Simulation summary

At the optPBE-vdW level, a neutral platinum antisite on the nickel site (Pt<sub>Ni</sub>) in MoNiPdPt (P4mm, #99) (32-atom simulation cell, with respect to the elemental phases) (remark: doubtful: it includes the strain energy of another functional's geometry) shows an energy of formation of -0.06 eV.

At the DFT-r2SCAN level, a neutral vacancy on the molybdenum sublattice (V<sub>Mo</sub>) (site 2 of 5) in Mo<sub>5</sub>NbP<sub>7</sub>Ta (P3m1, #156) (42-atom simulation cell, with respect to the elemental phases) shows an energy of formation of 2.81 eV.

According to TPSS, a neutral vacancy on the sulfur sublattice (V<sub>S</sub>) in platinum disulfide (Fd-3m, #227) (24-atom simulation cell, S-rich chemical potentials) (remark: doubtful: it includes the strain energy of another functional's geometry) has an energy of formation of 1.73 eV.

According to SevenNet-0 (machine-learned potential), a neutral nitrogen interstitial defect (N<sub>i</sub>) in Al<sub>2</sub>CaZn<sub>4</sub> (I4/mmm, #139) (28-atom simulation cell, with respect to the elemental phases) has an energy of formation of 0.19 eV.

At the DFT-PBEsol level, a neutral vacancy on the sulfur sublattice (V<sub>S</sub>) (site 3 of 4) in pseudo-hollandite Cr<sub>5</sub>S<sub>8</sub>Tl (28-atom simulation cell, with respect to the elemental phases) (remark: not the ground state; doubtful: it relaxed to a cell whose proportions differ from the given one's by over 8%) shows an energy of formation of 2.75 eV.

According to r2SCAN+D3(BJ)-ATM, a neutral Zn vacancy (site 2 of 4) in MgZn7O8 (C2) (32-atom cell, from the pure elements) has an energy of formation of 6.28 eV.

According to r2SCAN+rVV10, a neutral vacancy on the nickel sublattice (V<sub>Ni</sub>) (site 3 of 3) in Al<sub>6</sub>Ni<sub>5</sub>Pt (Cmmm, #65) (36-atom simulation cell, with respect to the elemental phases) has an energy of formation of 0.92 eV.

At the DFT-HSE06 level, a neutral Ga vacancy in CaIrGaAl (R3m) (52-atom cell, from the pure elements) (remark: doubtful: it includes the strain energy of another functional's geometry) shows an energy of formation of 1.93 eV.

According to DFT-HSE06, a neutral Sn-on-Ga antisite in Au3InGaSn (P21/m) (24-atom cell, from the pure elements) (remark: doubtful: it includes the strain energy of another functional's geometry) has an energy of formation of 0.39 eV.

According to r2SCAN+D3(BJ), a neutral vacancy on the zirconium sublattice (V<sub>Zr</sub>) in S<sub>6</sub>TiZr<sub>2</sub> (P-3m1, #164) (36-atom simulation cell, with respect to the elemental phases) has an energy of formation of 10.13 eV.

According to DFT-HSE06, a neutral vacancy on the iron sublattice (V<sub>Fe</sub>) (site 1 of 2) in Fe<sub>6</sub>GaGe (P-6m2, #187) (24-atom simulation cell, with respect to the elemental phases) (remark: doubtful: it includes the strain energy of another functional's geometry) has an energy of formation of 0.55 eV.

At the SevenNet-l3i5 (machine-learned potential) level, a neutral strontium antisite on the palladium site (Sr<sub>Pd</sub>) (7-fold site) in AuPd<sub>8</sub>Sr<sub>3</sub> (C2/m, #12) (36-atom simulation cell, with respect to the elemental phases) shows an energy of formation of 0.53 eV.

At the DFT-HSE06 level, a neutral Zn vacancy in BaSr2Zn (C2/m) (32-atom cell, from the pure elements) (remark: doubtful: it includes the strain energy of another functional's geometry) shows an energy of formation of 0.72 eV.

According to DFT-HSE06, a neutral vacancy on the palladium sublattice (V<sub>Pd</sub>) (8-fold site) in InPd<sub>3</sub>Sn<sub>4</sub>Sr<sub>2</sub> (P-4m2, #115) (30-atom simulation cell, with respect to the elemental phases) (remark: doubtful: it includes the strain energy of another functional's geometry) has an energy of formation of 1.62 eV.

According to PET-OMat-S (machine-learned potential), a neutral vacancy on the tantalum sublattice (V<sub>Ta</sub>) in Mo<sub>5</sub>Ta<sub>3</sub> (Im-3m, #229) (32-atom simulation cell, Ta-rich chemical potentials) has an energy of formation of 4.48 eV.

According to DFT (LDA), a neutral Fe vacancy (site 1 of 2) in UFe8Al4 (C2/m) (26-atom cell, from the pure elements) (remark: doubtful: it includes the strain energy of another functional's geometry) has an energy of formation of 1.95 eV.